Computed values

a-Ca68Ti20Mg12
functional: r2SCAN
remark: a learned potential made the glass; the alloy has partly unmixed
harmonic specific heat at 100 K: 0.461 J g⁻¹ K⁻¹
harmonic specific heat at 150 K: 0.541 J g⁻¹ K⁻¹
harmonic specific heat at 200 K: 0.576 J g⁻¹ K⁻¹
harmonic specific heat at 250 K: 0.593 J g⁻¹ K⁻¹
harmonic specific heat at 300 K: 0.604 J g⁻¹ K⁻¹
harmonic specific heat at 400 K: 0.614 J g⁻¹ K⁻¹

amorphous Hf35La25Y25Ti15 oxide
functional: r2SCAN+rVV10
remark: a learned potential made the glass
harmonic specific heat at 100 K: 0.153 J g⁻¹ K⁻¹
harmonic specific heat at 150 K: 0.226 J g⁻¹ K⁻¹
harmonic specific heat at 200 K: 0.281 J g⁻¹ K⁻¹
harmonic specific heat at 250 K: 0.321 J g⁻¹ K⁻¹
harmonic specific heat at 300 K: 0.349 J g⁻¹ K⁻¹
harmonic specific heat at 400 K: 0.384 J g⁻¹ K⁻¹

amorphous H40Si37B18C5 at 1.777 g/cm³
functional: r2SCAN+rVV10
remark: a learned potential made the glass; the alloy has partly unmixed
harmonic specific heat at 100 K: 0.380 J g⁻¹ K⁻¹
harmonic specific heat at 150 K: 0.579 J g⁻¹ K⁻¹
harmonic specific heat at 200 K: 0.749 J g⁻¹ K⁻¹
harmonic specific heat at 250 K: 0.890 J g⁻¹ K⁻¹
harmonic specific heat at 300 K: 1.01 J g⁻¹ K⁻¹
harmonic specific heat at 400 K: 1.18 J g⁻¹ K⁻¹

non-crystalline (ZrO2)0.556(TiO2)0.333(Bi2O3)0.111
functional: r2SCAN+rVV10
remark: a learned potential made the glass
harmonic specific heat at 500 K: 0.493 J g⁻¹ K⁻¹
harmonic specific heat at 600 K: 0.509 J g⁻¹ K⁻¹

non-crystalline (Ta2O5)0.381(HfO2)0.413(La2O3)0.119(Nb2O5)0.087
functional: r2SCAN+rVV10
remark: a learned potential made the glass
harmonic specific heat at 500 K: 0.357 J g⁻¹ K⁻¹
harmonic specific heat at 600 K: 0.370 J g⁻¹ K⁻¹

non-crystalline Si0.76Al0.24O1.462N0.279
functional: r2SCAN+rVV10
remark: a learned potential made the glass
harmonic specific heat at 500 K: 0.977 J g⁻¹ K⁻¹
harmonic specific heat at 600 K: 1.04 J g⁻¹ K⁻¹

a-Mo57W43
functional: r2SCAN
remark: a learned potential made the glass; some cells are partly ordered
harmonic specific heat at 500 K: 0.183 J g⁻¹ K⁻¹
harmonic specific heat at 600 K: 0.184 J g⁻¹ K⁻¹

amorphous Hf50Si23Lu16Al11 oxide
functional: r2SCAN+rVV10
remark: a learned potential made the glass
harmonic specific heat at 500 K: 0.394 J g⁻¹ K⁻¹
harmonic specific heat at 600 K: 0.411 J g⁻¹ K⁻¹

amorphous Si93La7 oxynitride with 63% N
functional: r2SCAN+rVV10
remark: a learned potential made the glass
harmonic specific heat at 100 K: 0.178 J g⁻¹ K⁻¹
harmonic specific heat at 150 K: 0.310 J g⁻¹ K⁻¹
harmonic specific heat at 200 K: 0.429 J g⁻¹ K⁻¹
harmonic specific heat at 250 K: 0.533 J g⁻¹ K⁻¹
harmonic specific heat at 300 K: 0.620 J g⁻¹ K⁻¹
harmonic specific heat at 400 K: 0.752 J g⁻¹ K⁻¹

non-crystalline Al0.67B0.33O1.018N0.321
functional: r2SCAN+rVV10
remark: a learned potential made the glass
harmonic specific heat at 500 K: 1.08 J g⁻¹ K⁻¹
harmonic specific heat at 600 K: 1.15 J g⁻¹ K⁻¹

amorphous Zn74Si14W12 oxide
functional: r2SCAN+rVV10
remark: a learned potential made the glass
harmonic specific heat at 500 K: 0.545 J g⁻¹ K⁻¹
harmonic specific heat at 600 K: 0.564 J g⁻¹ K⁻¹

amorphous Zn53Sn38Ga9 oxide
functional: r2SCAN+rVV10
remark: a learned potential made the glass
harmonic specific heat at 100 K: 0.193 J g⁻¹ K⁻¹
harmonic specific heat at 150 K: 0.280 J g⁻¹ K⁻¹
harmonic specific heat at 200 K: 0.347 J g⁻¹ K⁻¹
harmonic specific heat at 250 K: 0.396 J g⁻¹ K⁻¹
harmonic specific heat at 300 K: 0.432 J g⁻¹ K⁻¹
harmonic specific heat at 400 K: 0.477 J g⁻¹ K⁻¹